Mg3Se2S [Cc], (33-1) surface; r2SCAN; E<sub>surf</sub>: 0.58 J/m2
Li2MnSiO4 [Pmn21]; r²SCAN+U; B<sub>0</sub>: 95 GPa
tetragonal yttrium oxide fluoride, point defect H<sub>i</sub>; r²SCAN, against HSE06's band edges; donor transition level below the conduction band minimum: 3.07 eV; deepest defect energy level (above the VBM or below the CBM, whichever is closer): 3.07 eV; acceptor charge transition level referenced to the VBM: 3.57 eV; H⁺ interstitial formation energy at the valence band edge: -1.26 eV
LiLu<sub>2</sub>AgO<sub>4</sub> [P2/m]; r²SCAN+rVV10; enthalpy of formation: -2.80 eV per atom
CuNiAsO<sub>4</sub> [Cmcm], (010) facet, on: cation; r²SCAN+U; E<sub>ads</sub>(CO) on a metal or metalloid ion: -1.00 eV; E<sub>ads</sub>(H<sub>2</sub>O) on a metal or metalloid ion: -1.21 eV; cation-site adsorption energy of CO relative to that of H<sub>2</sub>O: 0.21 eV
NaZr2S3 [P-3m1], (01-12) surface; r2SCAN; E<sub>surf</sub>: 0.50 J/m2
CdS [P4/nmm]; r²SCAN+rVV10; mass per unit volume: 5.54 g cm⁻³; E<sub>compound</sub> − E<sub>competing</sub> phases: 182 meV per atom; crystal binding energy relative to isolated atoms: 2.81 eV per atom [observed: CdS (P63mc): cohesive energy = 2.85 eV per atom (Born-Haber cycle); CdS (wurtzite, P63mc): density = 4.8261 g/cm³ (298 K, X-ray density)]
MgMn4N5 [I4/m]; r2SCAN; modulus of rigidity: 146 GPa; modulus of elasticity: 358 GPa
ThMn<sub>6</sub>Pt<sub>21</sub> [R-3]; r2SCAN; mass per unit volume: 17.75 g cm⁻³; E<sub>compound</sub> − E<sub>competing</sub> phases: 36 meV per atom; crystal binding energy relative to isolated atoms: 5.74 eV per atom; N(E<sub>F</sub>): 0.75 per eV per atom
Rh<sub>2</sub>Hf<sub>3</sub>O<sub>9</sub> [C2/c]; r2SCAN; enthalpy of formation: -2.64 eV per atom
Ca<sub>2</sub>Sn<sub>5</sub>Te<sub>8</sub> [P4/mmm], (101) facet; r2SCAN (remark: perhaps lowered by a distortion); E<sub>surf</sub>: 0.22 J/m2
NiRu<sub>4</sub>Cu<sub>3</sub>H<sub>2</sub> [P3m1]; r2SCAN; mass per unit volume: 10.18 g cm⁻³; E<sub>compound</sub> − E<sub>competing</sub> phases: 102 meV per atom; crystal binding energy relative to isolated atoms: 4.52 eV per atom; N(E<sub>F</sub>): 0.64 per eV per atom
ThRh<sub>2</sub>Ge<sub>2</sub> [I4/mmm], (001) facet; r2SCAN (remark: on the Th side of (001), next to Th); kinetic barrier to dissociative adsorption of CH<sub>4</sub> gas with the r2SCAN meta-GGA: 0.97 eV; E<sub>a</sub>(CH<sub>4</sub>* dissociation, r2SCAN): 1.12 eV; r2SCAN saddle-point energy for CH<sub>4</sub> dissociation: 0.97 eV; dissociative chemisorption energy of CH<sub>4</sub> with fragments on neighbouring sites at the r²SCAN level: -0.34 eV
NaMgP [P4/nmm]; the study of doping limits (r²SCAN, against HSE06's band edges); E<sub>F</sub> − E<sub>V</sub> at the p-type doping limit: 0.29 eV; n-type doping limit (E<sub>CBM</sub> − E<sub>F</sub>): -0.05 eV; larger of the n-type and p-type doping limits: 0.29 eV
Zr<sub>2</sub>CO [R-3m]; r2SCAN; mass per unit volume: 6.90 g cm⁻³; E<sub>compound</sub> − E<sub>competing</sub> phases: 27 meV per atom; crystal binding energy relative to isolated atoms: 7.43 eV per atom; N(E<sub>F</sub>): 0.26 per eV per atom
LiCaLuMg<sub>3</sub>N<sub>4</sub> [Pc]; r²SCAN+U ΔSCF, scaled to measurement; estimated lowest 4f→5d absorption energy of Ce³⁺: 1.66 eV
Bi12RhTa2TcO28 [P1], (011) surface; r2SCAN (remark: may be polar); E<sub>surf</sub>: 0.65 J/m2
NbTeCl [C2/m], (100) surface; r²SCAN+D4; work function Φ: 4.94 eV
CsCuZrTe<sub>3</sub> [Cmcm]; r²SCAN+rVV10; mass per unit volume: 5.82 g cm⁻³; E<sub>compound</sub> − E<sub>competing</sub> phases: -33 meV per atom; crystal binding energy relative to isolated atoms: 4.04 eV per atom
Cu<sub>3</sub>TaTe<sub>2</sub>Se<sub>2</sub> [F-43m]; r²SCAN+rVV10; enthalpy of formation: -0.42 eV per atom
Nb<sub>2</sub>GaSi<sub>3</sub> [C2], (130) facet, sites: 1; RPA, on RPBE's structures; ΔE_H* (RPA): -0.32 eV
K<sub>2</sub>Ba<sub>2</sub>Te<sub>3</sub> [P2<sub>1</sub>3]; r²SCAN+rVV10; B<sub>0</sub>: 26 GPa
K<sub>8</sub>Zn<sub>4</sub>Ge<sub>4</sub>O<sub>15</sub> [P2<sub>1</sub>]; r2SCAN; modulus of rigidity: 29 GPa; modulus of elasticity: 76 GPa
CaY<sub>14</sub>HfON<sub>15</sub> [P4/mmm]; r²SCAN+D4; net magnetization: 0.00 μ_B/atom
beta-stannous sulfide [Cmcm], (111) facet; r²SCAN+rVV10; E<sub>surf</sub>: 0.33 J/m2
LaNb<sub>3</sub>O<sub>9</sub> [C2/m], (31-1) facet; r2SCAN (remark: may be polar); E<sub>surf</sub>: 1.15 J/m2
Ca<sub>5</sub>AlSiSb [Ima2]; r2SCAN; volume: 29.2 Å^3/atom
KLiSc2Te4 [Cmcm]; HSE06; computed smallest valence-to-conduction band separation at the same k-point: 1.61 eV; computed band gap with SOC: 1.01 eV
TiV<sub>4</sub>W<sub>8</sub>Hg<sub>2</sub> [P2<sub>1</sub>/m]; r2SCAN; mass per unit volume: 14.53 g cm⁻³; E<sub>compound</sub> − E<sub>competing</sub> phases: 12 meV per atom; crystal binding energy relative to isolated atoms: 5.95 eV per atom; N(E<sub>F</sub>): 0.43 per eV per atom
HfAl<sub>2</sub> [I4<sub>1</sub>/amd], (116) facet; r2SCAN; E<sub>surf</sub>: 1.67 J/m2
Zn<sub>5</sub>Ni<sub>24</sub>FeO<sub>30</sub> [C2/m]; r²SCAN+U; modulus of rigidity: 99 GPa; modulus of elasticity: 256 GPa
InSnI<sub>4</sub> [P1], compare: mixture; LDA against the same mixture relaxed again; LDA decomposition energy (compound minus competing-phase mixture): 54 meV per atom